DFT results

We ran transition-state theory on r²SCAN-D4//PBE0-D3(BJ) on the gas-phase reaction GaMe2Cl + HF → GaMeFCl + CH4 (remark: not checked against measurements; the barrier from the reactants' complex may be much higher) and found that its log10 of the rate per molecule in s⁻¹ under 100 Pa of the co-reactant (200 °C) is 1.0, its log10 of the rate per molecule in s⁻¹ under 100 Pa of the co-reactant (300 °C) is 1.4 and its log10 of the rate per molecule in s⁻¹ under 100 Pa of the co-reactant (400 °C) is 1.6.